formula, case, method, remark, substitution energy [eV]
AsP3, "Pb substituting for As in a sheet, 1 in 12", PBEsol+D3(BJ), doubtful: it includes the strain energy of another functional's geometry, 1.0